* periclase (MgO), Hg substituting for Mg, charge +1, spin 1/2, about D4h symmetry, nucleus: Mg with 6 O at 2.05 to 2.10 Å, 4.26 Å from the atom with the most spin, mean of 4 alike: r2SCAN on HSE06 geometries (remark: the isotropic part lacks core polarization) isotropic part of the ²⁵Mg hyperfine tensor -0.87 MHz, ²⁵Mg axial hyperfine parameter b (A∥ = a + 2b) -0.47 MHz